r2SCAN+rVV10 predicts that Ta substituting for Zr (next to 3 S and 3 Se) in a sheet of Zr2TiS3Se3 (1 in 6) has a M_tot per cell of 1 μB and a largest on-site spin moment of 0.206 μB.
mBJ predicts that C at the N position in willemite-II trisilicon tetranitride (space group I-43d) (1 in every 16 substituted) has a M_tot per cell of 1 μB and a largest on-site spin moment of 0.411 μB.
r2SCAN meta-GGA predicts that Bi substituting for V (9-fold site) in SrV3O7 (space group Pmmn) (1 in 12) has a M_tot per cell of 10 μB and a largest on-site spin moment of 0.773 μB.
B3LYP gives Cl at the Se position (next to 3 Ti) in Sn2TiS2Se4 (space group P-3m1) (1 in every 16 substituted) (remark: doubtful) a M_tot per cell of 0.500 μB and a largest on-site spin moment of 0.170 μB.
GGA-PBEsol predicts that Fe at the Mn position in MnYbSb2 (space group P4/nmm) (1 in every 8 substituted) (remark: doubtful) has a M_tot per cell of 0.483 μB and a largest on-site spin moment of 3.233 μB.
DFT-LDA predicts that In substituting for Zn (site 3 of 4) in Zn8S7Se (space group P-4m2) (6.25% In) (remark: doubtful: the moment doesn't fit the electron count, so bands are partly filled on this k-mesh) has a M_tot per cell of 0.732 μB and a largest on-site spin moment of 0.304 μB.
HSE06 hybrid DFT predicts that C at the N position (next to 3 Hf and 3 Nb) in Cr2NbHf2N5 (space group R3m) (1 in every 20 substituted) has a M_tot per cell of 20.75 μB and a largest on-site spin moment of 2.642 μB.
HISS gives vanadium at the Ta position in TaZrS2Te2 (space group P3m1) (1 in every 4 substituted) a M_tot per cell of 3.199 μB and a largest on-site spin moment of 2.522 μB.